DFT results

1. clean Cu(111), inhibitor layer of butyltrihydroxysilane (bound by Si(nBu)(OH)3 → SiC4H11O3* + ½ H2), surface cell area 1.48 nm²: r2SCAN+rVV10 (remark: this method missed its lab check on layers' densities and losses) reaction energy per added molecule from 4 to 4.7 per nm² -1.56 eV, reaction energy per added molecule from 4.7 to 5.4 per nm² -1.21 eV, reaction energy per added molecule from 5.4 to 6.1 per nm² 2.54 eV